Q: What does ωB97X-D3(BJ) give for gaseous FeCpH (name: (cyclopentadienyl)hydridoiron)?
A: The Hirshfeld charge q(Fe) is 0.32 e, the Hirshfeld charge of the cyclopentadienyl ligand is -0.14 e, the Hirshfeld charge on the terminal H atom bonded to the central Fe is -0.18 e, the unpaired spin population on iron from Hirshfeld analysis is 3.70, the Hirshfeld spin population on the Cp ligand is 0.27 and the Hirshfeld spin population of the monatomic H ligand on the central Fe is 0.03.